Calculated properties

| Compound | Space group | Case | Method | Remark | Result |
|---|---|---|---|---|---|
| step RhCl₃(ad) + Al(ad) → RhCl₂(ad) + AlCl(ad) on the Al/Rh termination of RhAl(110) | - | - | rev-vdW-DF2 | this method missed its lab check; a lower minimum lies just before the saddle; no saddle was found on the path; the top lies below the separated reactants or products | E_max(proposed path) − ΣE(separately adsorbed reactants) -0.47 eV |
| isolated Mo_ad on Cl:Si(100)-(2×1) (one Si–Cl bond per dimer atom) | - | - | r²SCAN+rVV10 | the adatom is metastable, as it's lower once it enters or rearranges the surface; it lies within the top layers, so is no ordinary adatom | shortest distance to an Si atom at the most stable adsorption site 2.45 angstrom; height above the topmost atom of the clean surface at the most stable adsorption site -3.05 angstrom; Bader charge at the preferred adsorption site 0.37 e; adatom local spin magnetic moment, magnitude, by Hirshfeld analysis at the energetically most favourable site 0.00 Bohr magnetons |
| Ti(OiPr)4 adsorbed on Mo(110), with half a layer of O in threefold hollows (2×1) | - | coverage 0.55 per nm², intact | vdW-DF2 | not checked against measurements; at best metastable, as a reacted form is lower in r2SCAN+rVV10 | adsorption energy (negative if bound) -1.65 eV |
| Ni at the coincidence interface of Mo(110) with β-Si3N4(0001) | - | one solute atom per 1.05 nm², matched at 15:2 surface cells, rotated by 19.5°, Si3N4 strained by 3.6% and 1.5% | PBEsol | the same calculation in r2SCAN missed its lab check; an idealized interface, with no sites tried inside the Si3N4; the fracture surfaces are metastable; includes a transfer of charge that parted faces wouldn't have | solute-induced change in the work of separation per solute atom in the Rice-Wang model, solute on the Si₃N₄ side after fracture (negative = embrittling) 0.10 eV |
| low-density amorphous InGaZnO₄ (5.53 g/cm³) | - | In atom (bonded to 6 O; 2.64 Å from the defect) at interstitial H (charge +1; as a hydroxyl; nearest metals Zn at 2.4 Å, In at 2.6 Å, In at 2.7 Å, Ga at 2.9 Å and In at 3.4 Å) | LAK on r²SCAN geometries | such values missed their lab check, which had only other elements; a learned potential made the glass; includes a lasting rearrangement of the glass | QCC C_Q for In-115 207 MHz |
| amorphous HfO₂ with 6.7 OH/nm² | - | reaction O-H* + HfCp2Me2 → O-Hf(C5H5)2Me* + CH4 (HfCp2Me2 = bis(cyclopentadienyl)dimethylhafnium) at a full inhibitor layer of acetic acid (bound by AcOH + OH* → C2H3O2* + H2O; 6.7 per nm²), less one molecule per cell,, 1.19 nm² cell, gas at 10 Pa | transition-state theory on rev-vdW-DF2//r²SCAN+rVV10 | not checked against measurements; a surface atom is drawn up, over an unknown barrier; one patch of a glass that a learned potential made; with estimated vibrations | Arrhenius activation energy for product desorption into the gas phase at 250 °C 0.11 eV; lg(k_des/s⁻¹) for gaseous product desorption, T = 250 °C 11.9 |
| SnH₂Br⁺ + Br dissociation pathway of isolated SnH₂Br₂⁺ | - | - | ωB97M-V//ωB97X-D3(BJ) | not checked against measurements | dissociation energy at 0 K 1.03 eV |
| SiH₃(NiPr₂) on the bare AlN(101̄0) surface | - | coverage 1.08 per nm², reacted: split into SiC6H16N (on Al and N) and H (on Al), 1 Si-H bond opened | ωB97M-V//r²SCAN+rVV10 | not checked against measurements; other products may be lower | adsorption energy of the reacted state relative to the gas-phase molecule (negative if exothermic) -3.87 eV |
| a 5-atom Rh cluster on Ru(0001), with a quarter layer of O in hcp hollows (2×2) | - | lowest form found, unreacted with the surface | RPBE | the same calculation in r2SCAN+rVV10 missed its lab check; rests on an intact structure that is metastable against reacting with the surface; a cluster reacted with the surface in this method | binding energy per atom relative to isolated adatoms (positive = bound) 0.52 eV; ΔE per atom relative to bulk metal 0.98 eV; cohesive energy per atom of the adsorbed cluster, including its bonding to the surface, vs. free atoms (positive = bound) 4.00 eV; energy required to break up into separate 3- and 2-atom clusters on the surface 0.76 eV |
| gaseous Zr(OiPr) | - | name: isopropoxozirconium | B2GP-PLYP-D3(BJ)//ωB97X-D3(BJ) | spin-contaminated | E_elec(S = 3/2) − E_elec(S = 1/2) 0.46 eV |
| the first transition state in the aqueous cleavage of the Si-N bond of SiF3-NH2 (a cluster model of silicon nitride) by OH⁻ | - | 3 further explicit waters, etchant at 1 mol/L, associative path; at this point: Si-O forms | ωB97M-V/SMD//B3LYP-D4 | - | Wiberg bond order between the central Si and the leaving N 0.93; intrinsic atomic orbital (IAO) charge on the Si center 2.05 e; intrinsic atomic orbital (IAO) charge of the departing nitrogen -1.09 e; Wiberg bond order (WBO) of the forming silicon–oxygen bond 0.05 |
| zinc blende gallium(III) antimonide | - | substitutional P impurity at the Ga site (PGa), neutral, 1e20 defects/cm³ | r²SCAN + T-matrix and Boltzmann transport | this method missed its lab check; rough, as its electronic state depends on the k-points | κph at T = 200 K 15.8 W/(m K); κph at T = 400 K 9.71 W/(m K); κph at T = 600 K 7.03 W/(m K) |
| defective α-AlF₃(011̄2) surface with one AlF₃ added as an ad-unit | - | ligand transfer F* + SiHCl(CH3)2 → H* + SiFCl(CH3)2, which hands H to the added Al atom (originally bonded to 5 F), 1.92 nm² cell | r²SCAN+rVV10 | this method missed its lab check on barriers; a lower path may exist; the barrier may be largely the molecule's release from another site | activation barrier relative to the adsorbed state 1.98 eV; transition-state energy relative to the separated reactants 0.91 eV; ETS − E_products(ads) 1.98 eV; overall activation barrier including product desorption (maximum energy increase from any state to a subsequent one) 1.98 eV |
| clean Cu(100) | - | etch step CH3F(g) → CH3 (on 2 Cu) + F (on 2 Cu) (CH3F breaking its C-F bond), 1.01 nm² cell | transition-state theory on rev-vdW-DF2//r²SCAN+rVV10 | not checked against measurements | log10 of the rate per empty site in s⁻¹ for gas-phase reactant at 1 Torr crossing the barrier at 25 °C -12.4; log10 of the rate per empty site in s⁻¹ for gas-phase reactant at 1 Torr crossing the barrier at 250 °C -5.4; log10 of the rate per empty site in s⁻¹ for gas-phase reactant at 1 Torr crossing the barrier at 600 °C -1.4; common logarithm of the elementary-step rate constant in s⁻¹ at 25 °C, referenced to the adsorbed state -5.3; common logarithm of the elementary-step rate constant in s⁻¹ at 250 °C, referenced to the adsorbed state 2.5 |
| Ir(111), with a quarter layer of O in fcc hollows (2×2) | - | surface O atom (bonded to Ir, and to Hf of the adsorbate; 0.8 Å above the adsorbate-free surface's top heavy atom) beside intact adsorbed HfI4, coverage 0.98 per nm² | PBEsol ΔSCF on r²SCAN+rVV10 geometries | its lab check passed, but had no case like this; partly dissociated, with a bond stretched by over 18%; at best metastable, as a reacted form is lower; a bond of the surface opens | EB(O 1s) (EF = 0, calibrated to one experimental line) 529.44 eV |
| α-cristobalite SiO₂ cut along the (101) plane and hydroxylated to 4.9 Q³ Si–OH groups per nm² | - | etch step (*O)2SiF2 + HBr(g) → (*O)SiBrF2 + *OH (HBr breaking the Si-O back bond; once the site has reacted with 1 HF), 1.63 nm² cell | r²SCAN+rVV10 | - | Si–Br distance of the newly created bond at the product geometry 2.18 angstrom; O–H distance of the newly created bond at the product geometry 0.96 angstrom |
| bixbyite diindium trioxide | No. 206 | substitutional Cd impurity at the In site (CdIn), on the 24d site with 6 O neighbours at a mean 2.19 Å, in the growth that favours it most, with chemical potentials relative to the elements of -1.54 eV for Cd and -2.98 eV for In | r²SCAN with HSE06 band edges | a lower state may be missing; not checked against measurements | E_form at the VBM (q = -1) 3.00 eV; E_form (EF at midgap) 1.70 eV |
| wurtzite AlN alloyed with Gd at 33.3% of the cation sites | - | (0001) film at +1% biaxial strain, one quasi-random Al32Gd16N48 cell, single domain | PBEsol | not checked against measurements | piezoelectric coefficient e33 2.14 C/m2; piezoelectric coefficient e31 -0.73 C/m2; piezoelectric coefficient e15 -0.37 C/m2; thin-film piezoelectric stress constant e31,f (clamped) -1.88 C/m2 |
| the aqueous equilibrium [Pd(C3H4N2)(H2O)3]²⁺ ⇌ [Pd(C3H4N2)(OH)(H2O)2]⁺ + H⁺ | - | ligand, in any protonation state: imidazole | ωB97M-V/SMD//B3LYP-D4 with no outer waters and a literature proton hydration energy | this method missed its lab check; the method's mean absolute error on like measurements is 4.1 log units | acid ionization constant (pK_a) at 25 °C -1.0; standard reaction Gibbs energy at 25 °C -5.7 kJ/mol |
| clean Ge(100)-p(2×2) surface with asymmetric dimers | - | N atom (bonded to 2 H and C, and to Ge of the surface) of intact adsorbed aniline, coverage 0.78 per nm² | r²SCAN+rVV10 | - | length of the N–H bond 1.02 angstrom; length of the N–C bond 1.44 angstrom; N–Ge bond length to the surface 2.16 angstrom; z coordinate relative to the highest non-hydrogen atom of the slab without adsorbate 1.4 angstrom |
| a single Au adatom on bare TiN(111), ending in Ti | - | unreacted with the surface | RPBE | the same calculation in r2SCAN+rVV10 missed its lab check; the program warned about an electronic state; the slab's magnetism may be an artefact | binding energy relative to the free atom (positive = bound) 3.59 eV |
| gaseous AlMe2I | - | name: iododimethylaluminium | B2GP-PLYP-D3(BJ)//ωB97X-D3(BJ) | not checked against measurements | electron affinity (adiabatic) 0.54 eV; E(neutral) − E(anion) at the anion's equilibrium geometry 1.46 eV |
| zinc blende gallium monophosphide | No. 216 | substitutional vanadium impurity at the Ga site | r2SCAN | - | no. of unpaired e⁻ (charge 0) 2; no. of unpaired e⁻ (charge -1) 3; V local moment for q = 0 (PAW sphere) 1.84 Bohr magnetons; V local moment for q = -1 (PAW sphere) 2.24 Bohr magnetons |
| H_i in a-In-Ga-Zn-O (In:Ga:Zn = 2:3:1) | - | 174-atom sample no. 2, Fermi level at the conduction band minimum, against ½H2 | HISS | a learned potential made the glass; the activation energy is too high, to judge by measurements | ΔEf(min) + ΔEm(long-range) for charge state +1 0.46 eV |
| isolated neutral H–V atom pair | - | lowest electronic state found, head-on collision, by centre-of-mass energy | scalar-relativistic ωB97M-V | not checked against measurements | classical turning point at 1 eV 1.120 angstrom; classical turning point at 3 eV 1.030 angstrom; classical turning point at 10 eV 0.850 angstrom; classical turning point at 30 eV 0.639 angstrom; classical turning point at 100 eV 0.4353 angstrom; classical turning point at 300 eV 0.2803 angstrom |
| Si2N2O | Cmc21 | Ti on Si's site, charge -1, spin 1/2, about C1 symmetry, nucleus: Ti with 1 O at 1.84 Å and 3 N at 1.95 to 1.97 Å, part of the defect and with the most spin | DD-PBE0 on HSE06 geometries | transition-metal guests' couplings missed their lab check; much of the isotropic part may be the PAW potential's error; the orbital term is left out, and may be large | ⁴⁷Ti isotropic hyperfine coupling constant 36.3 MHz |
| bare NiSi(010), in the setting Pnma, whose b is the shortest axis | - | Br atom (in Br3Si; bonded to Si, and to Ni of the surface) of reacted SiBr4 (split into Br3Si (on Ni and Si) and Br (on Si)), coverage 0.89 per nm² | r²SCAN+rVV10 | the thin slab distorts; the surface is metastable, as it has a lower form; other products may be lower | length of the Br–Si bond 2.32 angstrom; Br–Ni bond length to the surface 2.53 angstrom; z coordinate relative to the highest non-hydrogen atom of the slab without adsorbate 2.5 angstrom |
| ScCuSi | Pnma | r2SCAN structure, axes b < a < c | HSE06 | - | ballistic conductance per unit area across the (001) plane 0.183 ×10¹⁵ S/m²; ballistic conductance per unit area across the (100) plane 0.119 ×10¹⁵ S/m²; ballistic conductance per unit area across the (010) plane 0.184 ×10¹⁵ S/m²; ballistic conductance per unit area across the (110) plane 0.172 ×10¹⁵ S/m²; ballistic conductance per unit area across the (101) plane 0.158 ×10¹⁵ S/m²; ballistic conductance per unit area across the (011) plane 0.182 ×10¹⁵ S/m² |
| aqueous conversion of [Zn(C5H7O2)(H2O)4]⁺ (octahedral, singlet, ligand bound by 2 carbonyl O) to [Zn(C5H7O2)(H2O)3]⁺ (trigonal bipyramidal, singlet, ligand bound by 2 carbonyl O) | - | balanced by liquid water; ligand, in any protonation state: acetylacetonate | PBE0-D3(BJ)/SMD//B3LYP-D4 with no outer waters | not checked against measurements | standard Gibbs free energy change at 25 °C 1.3 kJ/mol |
| hydrogenated amorphous silicon carbonitride (SiCN:H) with 21% H (modelled as Si46N32C26H28) | - | one triplet O2 molecule, at one cell's bottleneck, in a ring of 11 Si, 7 C and 4 N atoms, centred 1.83 Å from the nearest atom of the undisturbed glass, closest contact O to H 1.95 Å, at the transition state | r²SCAN+rVV10 | the glass is a bond-switching model; the search can miss sites where the gas takes an electron or reacts; for the intact gas, which may also react with the glass | net molecular charge (Bader) -0.06 e; molecular spin population as a fraction of that of the isolated molecule 0.97; intramolecular bond distance 1.226 angstrom; displacement of the most displaced atom of the amorphous host 0.32 angstrom; deformation energy of the glass 0.20 eV |
| amorphous In-Ga-Zn oxide (In:Ga:Zn = 1:1:2) | - | O atom (bonded to 1 Ga and 2 Zn; to 1 In, 1 Ga and 2 Zn without the defect; 2.45 Å from the defect) at an O vacancy (charge +2; the missing O was bonded to 1 In, 1 Ga and 2 Zn; nearest metals Zn at 2.4 Å, Zn at 2.4 Å, Ga at 2.6 Å, Zn at 3.3 Å and Ga at 3.4 Å) | HSE06 on r²SCAN geometries | such values missed their lab check; a learned potential made the glass; includes a lasting rearrangement of the glass | C_Q(¹⁷O) 4.63 MHz |
| Li₂Sb | No. 190 | r2SCAN structure | LAK + Boltzmann transport with a constant mean free path | not checked against measurements | three-axis average of the transverse orbital MR at a field-mean free path product of 100 T nm 0.70 %; three-axis average of the transverse orbital MR at a field-mean free path product of 1000 T nm 33 %; three-axis-averaged longitudinal orbital magnetoresistance at Bλ = 100 T·nm 0.48 %; three-axis-averaged longitudinal orbital magnetoresistance at Bλ = 1000 T·nm 20 % |